First-principles data

Task: estimate the linear response in r2SCAN result for tetragonal SnV8 (space group I4/mmm).
Answer: electron-phonon mass enhancement parameter λ at the r2SCAN level 0.99

Q: What does r2SCAN+U give for cubic Fe4MnZnO8 (space group F-43m)?
A: The minimum optical phonon frequency at q = 0 is 127 1/cm.

Task: estimate the B3LYP result for HP3-silicon disulfide.
Answer: net magnetization 0.00 μB per atom

Task: estimate the Boltzmann equation in r2SCAN result for calcium-ferrite-type Co2CaO4.
Answer: fraction of the phonon thermal conductivity carried by interband tunneling at 300 K (r2SCAN BTE) 1.51 %, max-to-min anisotropy ratio of the phonon thermal conductivity at 300 K from r²SCAN BTE calculations 2.71, smallest eigenvalue of the κL tensor at 300 K (r2SCAN-BTE) 18.25 W m-1 K-1, mean fractional phonon linewidth at T = 300 K from r²SCAN Boltzmann transport calculations 0.56 % and isotropic average of the lattice thermal conductivity tensor at 300 K (Boltzmann transport, r2SCAN meta-GGA) 28.99 W m-1 K-1

Task: estimate the HSE result for ZrAuIn (space group F-43m).
Answer: highest principal lattice thermal conductivity at 300 K from the Peierls–Boltzmann equation with the HSE06 hybrid functional 13.61 W m-1 K-1

Q: What does r²SCAN give for cubic RhCaP (space group P213)?
A: The majority-minus-minority spin polarisation of the current is 0.00 %, the minimum plasma frequency over all directions is 2.48 eV, the maximum plasma frequency over all directions is 2.48 eV, the ρ0λ is 37.9 10⁻¹⁶ Ω m², the ρ0λ along the optimal transport axis is 37.9 10⁻¹⁶ Ω m² and the ρλ along the worst axis is 37.9 10⁻¹⁶ Ω m².

Q: What does the Bethe-Salpeter equation (on r2SCAN's bands) give for trigonal neodymium oxide (space group P-3m1)?
A: The lowest singlet exciton binding energy from the Bethe–Salpeter equation is 0.563 eV, the E(S1) − E(T1) is 177.9 meV, the oscillator strength of the first bright exciton along its strongest polarization direction is 1.1 per nm³, the total oscillator strength of the lowest bright exciton is 0.35 per nm³, the splitting between the lowest singlet and the first non-dark singlet is 121 meV and the first bright exciton energy above S1 is 121 meV.

Task: estimate the r2SCANh, of the electrons alone, at long wavelengths result for Bi2Sc4O9 (space group P1).
Answer: birefringence 0.098 and index of refraction 2.075